| Crystal | Symmetry | System | Method | Remark | Result |
|---|---|---|---|---|---|
| trigonal GaGeO3 | P-31m, no. 162 | no spin | r²SCAN | - | volume per atom 12.4 Å³/atom |
| orthorhombic Zn2AuSbO6 | Pmna, no. 53 | - | r²SCAN+rVV10 | - | formation energy from the elements -1.24 eV atom⁻¹ |
| rutile SnO2 | P42/mnm | (100) surface | r²SCAN | - | surface formation energy 1.46 J/m² |
| tetragonal TiNi4P2 (221) surface | P42/mnm, no. 136 | - | r²SCAN | - | surface formation energy 1.85 J/m² |
| orthorhombic CsFeSiO4 | Pmc21, no. 26 | - | HSE06 | - | largest atom-resolved magnetic moment 3.70 Bohr magnetons; net magnetization 0.00 T; E(lowest non-FM order) − E(FM) -277 meV per magnetic atom |
| triclinic Na4MoSe5 | P-1, no. 2 | - | r²SCAN | - | volume per atom 24.7 Å³/atom |
| monoclinic Bi2Sc4Se9 | C2/m, no. 12 | - | r²SCAN+rVV10 | - | volume per atom 26.4 Å³/atom |
| triclinic TiWO4 | P-1, no. 2 | no spin | r²SCAN | - | formation energy from the elements -2.68 eV atom⁻¹ |
| cubic Cr3Ru4Zn | Im-3m, no. 229 | j: 0.55, double counting: fixed, bands: pbesol, kelvin: 600 | PBEsol+DMFT at 600 K with J = 0.55 eV and a fixed double counting | - | relative DMFT spectral weight of the magnetic ions at the poorer gap edge (taken as 0 for no gap or a gap set by a wide band) 0.00 % |
| monoclinic AuGe2BO6 | C2, no. 5 | - | r²SCAN | - | net magnetization 0.00 μ_B/atom |
| tetragonal BeCN2 (112) surface | I-4m2, no. 119 | - | r²SCAN | - | surface formation energy 0.64 J/m² |
| orthorhombic Al2WO6 | Pbcn, no. 60 | - | r²SCAN+U | - | density ρ 6.33 g cm⁻³; decomposition energy (negative if stable) 59 meV atom⁻¹ |
| trigonal Cr2Ru3Al (11-21) surface | P-3m1, no. 164 | - | r²SCAN | - | electron work function 4.20 eV |
| rhombohedral NiAl2O4 | R-3m, no. 166 | - | r²SCAN+U+rVV10 | the magnetic order is undecided | net magnetization 0.29 μ_B/atom |
| ScPtAs | F-43m | - | r²SCAN+rVV10 | - | B_0 134 GPa |
| InZrTaN4 | P41 | - | r²SCAN | - | formation energy from the elements -1.11 eV atom⁻¹ |